Ni3Pt2Ga2 in C2/m
functional: r2SCAN
site moments (Pt): 0.04 μB

Y2FeCo3 in P63/mmc
functional: r2SCAN
site moments (Y): -0.34 μB
site moments (Fe): 2.82 μB
site moments (Co): 1.67 μB

Tutton salt Rb2Cu(SO4)2·6H2O
functional: r²SCAN+U
site moments (Cu): 0.78 μB

RbMnHfS3 in Cmcm
functional: r2SCAN
site moments (Mn): 3.68 μB
site moments (Hf): -0.19 μB

Fe3PdPt12 in P4/mmm
functional: r2SCAN
site moments (Pd): 0.11 μB

MnCr3Te8 in R-3m
functional: r²SCAN+rVV10
site moments (Mn): 3.50 μB
site moments (Cr): 2.97 μB

Ta6MnSn2 in P-62m
functional: r2SCAN
site moments (Mn): 1.29 μB

K4(O2)Br3 in C2/c
functional: r²SCAN+rVV10
site moments (O): 0.32 μB